According to r2SCAN, for its lowest face, Ba3CoIr2O9 (P63/mmc) has a γs of 0.79 J/m^2 and a work function Φ of 3.41 eV.